Computed values

Mg3AlN3 (R3m) by DFT (r2SCAN) => bulk modulus 137 GPa
inverse perovskite LiBaH3, temperature: 900, bands: hse06, carriers: holes, doping: 19 by strained cells' stresses (r2SCAN) => longitudinal modulus, as AMSET was given it 94 GPa
BeB2S4 (I-4), temperature: 300, grain: 20 by hybrid DFT (HSE06) => lattice thermal conductivity in its best direction at 300 K by the Boltzmann equation in HSE06 77.12 W/(m K), mean lattice thermal conductivity with one isotope of each element at 300 K by the Boltzmann equation in HSE06 66.31 W/(m K), share of the heat-carrying phonons' scattering that is by four-phonon collisions at 300 K by the Boltzmann equation in HSE06 2.1 %, free path beyond which half of the heat is carried at 300 K by the Boltzmann equation in HSE06 173.4 nm, lattice thermal conductivity along a at 300 K by the Boltzmann equation in HSE06 56.18 W/(m K), lattice thermal conductivity along b at 300 K by the Boltzmann equation in HSE06 56.18 W/(m K)
Rb4Hf4Ge3O16 (001) (P-4) by DFT (r2SCAN) => surface energy 0.52 J/m2
LiPt2Ga4 (R-3m) by r2SCAN, for the best-conducting or the mean polarisation (remark: above a zero of ε1 at 2.63 eV that is too damped to count) => energy of the lowest plasmon for the best-conducting or the mean polarisation 14.51 eV
Be2Si9S20 (I-42m) by hybrid DFT (HSE06) => magnetic moment 0.00 μB/atom
La4RuN5 (Immm), (001) surface by r2SCAN+rVV10 => surface energy 0.82 J/m2
RhPS (P2_13) by hybrid DFT (HSE06) => calculated band gap 2.25 eV
VWO5 (P-1) by derived from displacements and Berry phases for the dielectric response (r2SCAN+U) => lowest polar vibration 221 cm⁻¹
VMoO5 (P4/n) by r2SCAN+U => formation energy -2.15 eV/atom
OsSb3 (Im-3) by DFT (r2SCAN) => formation energy 0.02 eV/atom
Mn2V3F10 (C2/m) by r2SCAN+U => magnetic moment 0.07 μB/atom
Bi4Ti3O12 (I-43d), temperature: 300 by hybrid DFT (HSE06) => lattice thermal conductivity in HSE06 at 300 K in the best direction 1.56 W/(m K), mean lattice thermal conductivity with one isotope of each element at 300 K by the Boltzmann equation in HSE06 1.57 W/(m K), share of the heat-carrying phonons' scattering that is by four-phonon collisions at 300 K by the Boltzmann equation in HSE06 12.8 %, free path beyond which half of the heat is carried at 300 K by the Boltzmann equation in HSE06 19.1 nm, lattice thermal conductivity along a at 300 K by the Boltzmann equation in HSE06 1.56 W/(m K), lattice thermal conductivity along b at 300 K by the Boltzmann equation in HSE06 1.56 W/(m K)
Zr5CuAlTe2 (Cmc2_1) by r2SCAN+rVV10 (remark: the magnetic order is undecided) => magnetic moment 0.08 μB/atom
2H delafossite CuAlO2 by the Bethe-Salpeter equation for an X-ray absorption spectrum (on r2SCAN's bands) => cross-section at the first peak of the O K edge by the Bethe-Salpeter equation 1.05 Mb
BaSn5S6 (Pmn2_1) by r2SCAN+rVV10 => volume 25.8 Å³/atom